Q: What does DFT-HSE06 give for Mn2Ru5RhGa4 [Cm] (remark: not the ground state)?
A: The theoretical band gap is 0.00 eV.

Task: estimate the r²SCAN+D3(BJ) result for TiSnS<sub>2</sub>Se<sub>2</sub> [Cm, no. 8].
Answer: theoretical band gap 0.00 eV